| Formula | Space group | Case | Method | Remark | Computed Eg (direct) [eV] |
|---|---|---|---|---|---|
| Ga2AlB2P5 | Cm | (010) surface, 5.3 Å film | HSE | - | 0.776 |
| WMoSSe3 | No. 11 | - | r2SCAN+D3(BJ) | - | 1.448 |
| IrAsTe | - | slab model of the (010) surface, about 12 Å thick, with selenium in place of the outermost tellurium | GW (G₀W₀@PBE) | - | 1.282 |
| Cs2SrZn2S4 | No. 12 | (010) surface plane, 6.1 Å thick layer | r2SCAN+D3(BJ)-ATM | - | 1.347 |
| GeSiS3 | No. 14 | - | HSE | - | 2.926 |
| Ag2CdI4 (silver tetraiodocadmate) | No. 121 | - | LDA | - | 1.625 |
| TlHfS2F | P21/m | (100) surface, 15.0 Å film | HISS+SOC | - | 2.683 |
| ordered Hg0.25Zn0.75Se | No. 156 | - | LDA | doubtful: the gap is so narrow that the bands may be crossed or inverted | 0.052 |